[r2SCAN] (010) SnSi₆C surface in Cm, No. 8, 3.6 Å thin film: surface energy = 0.88 J/m2
[PBEsol] (010) Al₂GaN₃ surface in Cc, No. 9, 4.7 Å thin film: surface energy = 2.28 J/m2
[PET-OMat-S (machine-learned potential)] (110) La₅As₄S surface in I4/mmm, No. 139, 9.1 Å thin film: surface energy = 0.58 J/m2
[PBEsol] (110) Au₆PdMg surface in Fmmm, No. 69, 4.7 Å thin film: surface energy = 1.04 J/m2
[PBEsol] (0001) Pd₃RhAs₈ surface in R-3, No. 148, 3.5 Å thin film: surface energy = 0.81 J/m2
[SOGGA] (001) Cu₄Pt surface in I4/m, No. 87, 5.5 Å thin film: surface energy = 2.02 J/m2
[vdW-DF3-opt1] (100) Zn₃AuSr surface in I4mm, No. 107, 4.3 Å thin film (remark: doubtful: it includes the strain energy of another functional's geometry): surface energy = 0.94 J/m2
[PET-OMat-S (machine-learned potential)] (010) Mo₂WNb₃ surface in Cm, No. 8, 4.8 Å thin film: surface energy = 2.88 J/m2
[r2SCAN] MnCu2Zn6 in C2/m, (001) surface, 11.3 Å film (remark: not the ground state): surface energy = 1.29 J/m2
[PET-OMat-S (machine-learned potential)] (010) TiMn₂S₄ surface in Cm, No. 8, 8.0 Å thin film: surface energy = 0.55 J/m2
[HSE06] (100) LaO₂ surface in P-1, No. 2, 8.8 Å thin film (remark: doubtful: it includes the strain energy of another functional's geometry): surface energy = 0.52 J/m2
[PBEsol] (100) InPtRhHf surface in I-4m2, No. 119, 4.2 Å thin film: surface energy = 1.73 J/m2